(11-20)-oriented hexagonal HfZrSbAs surface (space group No. 187), 7.7 Å thin film by PBEsol => electronic density of states near the Fermi level (within about 0.2 eV) 0.692 states/eV per atom